Calculated properties

Calculations on LiPtH<sub>2</sub> (P4/mmm) (element: H) with r2SCAN, harmonic yield a 1D u<sub>rms</sub>(H) at 298 K (r2SCAN) of 0.173 Å.